Simulation summary

Sn4GeTe4Se [R3m] / HSE06 / calculated Eg^dir 0.58 eV / calculated band-gap energy (incl. SOC) 0.25 eV
N2RbV [#122] / r²SCAN+rVV10 / density 4.07 g/cc / ΔE vs. competing phases -176 meV/atom / atomisation energy per atom 4.83 eV/atom
Ni7Pt3 [#25], interstitial Ga (Ga(i)) / r2SCAN (remark: with one Pt atom pushed out of its site, with the framework broken) / Eb of one added Ga atom -1.40 eV
CuLaNiSi2 [#119] / r2SCAN / modulus of rigidity (G) 73 GPa / Young's modulus E 183 GPa
Al2O5Sr2 [#46], Sb substitutional on Al (Sb(Al)) / the study of a defect (r²SCAN, against HSE06's band edges) / formation energy of the defect with the Fermi level at mid-gap, under growth conditions that favour it 0.76 eV
rocksalt gallium(II) telluride [#225] / r²SCAN+rVV10 / density 6.63 g/cc / ΔE vs. competing phases 185 meV/atom / atomisation energy per atom 3.00 eV/atom / total DOS at the Fermi energy 0.36 per eV per atom; vs experiment: GaTe (monoclinic, C2/m): density = 5.44 g/cm³
Y2ThCo [Pnma], (031) surface / r2SCAN / vacuum work function 3.32 eV
CaPtZn(001) [#63] / r2SCAN / surface energy per unit area 0.97 J/m^2